Computed values

monoclinic HfO$_{2}$, nitrogen interstitial defect, charge +1, atom: Hf with 7 O at 2.05 to 2.30 Å and 1 N at 2.45 Å, 2.4 Å from the defect / r2SCAN ΔSCF (remark: such values missed their lab check, which had only other elements; the frozen core may make Hf's shifts 10 to 20% too large) / Hf 4f core-level shift relative to the perfect crystal: 0.12 eV / initial-state Hf 4f binding-energy shift with respect to the pristine crystal: 0.19 eV / final-state term of the Hf 4f CLS (referenced to the defect-free bulk): -0.07 eV
amorphous HfO2 on amorphous SiO2, Hf atom (bonded to 6 O at 2.06 to 2.29 Å; 0.0 Å from the defect's centre; 2.0 Å into the amorphous HfO2 from the interface) at a regular Hf atom (as a self-trapping site) (charge -1; spin moment 1 μB; 2.0 Å into the amorphous HfO2 from the interface) in a stack / r2SCAN ΔSCF on HSE06 geometries (remark: atoms' shifts narrowly missed their lab check; one small model of the interface; the mean of any spin-split line; includes a wider rearrangement of the stack; the frozen core made Hf's shifts 21% too large in test molecules) / Hf 4f core-electron binding energy shift (ΔCEBE), zeroed at the interior average of the amorphous HfO$_{2}$ film without the defect: -0.95 eV
a-HfO$_{2}$ on a-Al$_{2}$O$_{3}$, Hf atom (bonded to 6 O at 1.90 to 2.28 Å; 2.0 Å from the defect's centre; 0.4 Å into the amorphous HfO2 from the interface) at an O vacancy (charge +2; 0.5 Å into the amorphous Al2O3 from the interface) in a stack / HSE06 ΔSCF (remark: atoms' shifts narrowly missed their lab check; one small model of the interface; includes a wider rearrangement of the stack; the frozen core made Hf's shifts 21% too large in test molecules) / Hf 4f core-electron binding energy shift (ΔCEBE), zeroed at the interior average of the amorphous HfO$_{2}$ film without the defect: 0.64 eV
amorphous HfO$_{2}$ sandwiched between TiN(001) electrodes with 5.2 additional O atoms/nm², Hf atom (bonded to 6 O at 1.99 to 2.24 Å and 1 Cl at 2.90 Å; bonded to the added Cl; 3.0 Å into the amorphous HfO2 from the electrode's outer plane) at Cl on N's site (in the electrode's outer plane) in a stack / LAK ΔSCF on r2SCAN geometries (remark: atoms' shifts narrowly missed their lab check; one small model of the interface; the stack has a lower, rebuilt form; includes a wider rearrangement of the stack; atoms move off their sites; the frozen core made Hf's shifts 21% too large in test molecules) / Hf 4f core-level shift relative to the same atom in the defect-free structure: 0.06 eV
a-HfO$_{2}$ on a-InGa$_{3}$Zn$_{2}$O$_{8}$, Hf atom (bonded to 7 O at 2.02 to 2.64 Å; 0.8 Å into the amorphous HfO2 from the interface) in a stack / PBEsol ΔSCF on HSE06 geometries (remark: atoms' shifts narrowly missed their lab check; one small model of the interface; the frozen core made Hf's shifts 21% too large in test molecules) / Hf 4f chemical shift from the average binding energy in the bulk-like region of the amorphous HfO$_{2}$: 0.02 eV / initial-state contribution to the Hf 4f core-level shift relative to the mean line inside the amorphous HfO$_{2}$: 0.05 eV / final-state screening component of the Hf 4f XPS shift from the mean line in the bulk-like region of the amorphous HfO$_{2}$: -0.03 eV
HfO$_{4}$Zr (Pc), vacancy–nitrogen defect pair (V$_{\mathrm{O}}$–N$_{\mathrm{O}}$), polar orthorhombic phase, Hf and Zr in alternate (001) planes, charge -1, on the O site with 2 Hf at 2.12 to 2.24 Å and 2 Zr at 2.15 to 2.26 Å and the O site with 2 Hf at 2.13 to 2.25 Å and 2 Zr at 2.13 to 2.26 Å, atom: Hf with 5 O at 2.07 to 2.23 Å and 1 N at 2.13 Å, 2.1 Å from the defect / HSE06 ΔSCF on r2SCAN geometries (remark: such values missed their lab check, which had only other elements; the frozen core may make Hf's shifts 10 to 20% too large) / Hf 4f core-level shift relative to the perfect crystal: -1.04 eV
orthorhombic Hf0.5Zr0.5O2(100) on amorphous SiO2, Hf atom (bonded to 1 H at 1.98 Å and 7 O at 2.06 to 2.26 Å; bonded to the added H; 4.0 Å into the orthorhombic Hf0.5Zr0.5O2 from the interface) at interstitial H (charge -1; 4.1 Å into the orthorhombic Hf0.5Zr0.5O2 from the interface) in a stack / PBEsol ΔSCF on HSE06 geometries (remark: atoms' shifts narrowly missed their lab check; one small model of the interface; the alloy is an ordered stand-in; the frozen core made Hf's shifts 21% too large in test molecules) / core-level Hf 4f binding-energy shift (relative to the mean line inside the orthorhombic Hf0.5Zr0.5O2 without the defect): -0.41 eV / initial-state part of the Hf 4f shift (relative to the mean line inside the orthorhombic Hf0.5Zr0.5O2 without the defect): -0.33 eV / final-state contribution to the Hf 4f core-level shift relative to the average line inside defect-free orthorhombic Hf$_{0.5}$Zr$_{0.5}$O$_{2}$: -0.08 eV
amorphous HfO2 on amorphous In3GaZn2O8, Hf atom (bonded to 6 O at 1.98 to 2.51 Å; 2.5 Å from the defect's centre; 2.5 Å into the amorphous HfO2 from the interface) at interstitial H (charge +1; 0.2 Å into the amorphous HfO2 from the interface) in a stack / r2SCAN ΔSCF on HSE06 geometries (remark: atoms' shifts narrowly missed their lab check; one small model of the interface; the frozen core made Hf's shifts 21% too large in test molecules) / Hf 4f core-level shift relative to the same atom in the defect-free structure: 0.43 eV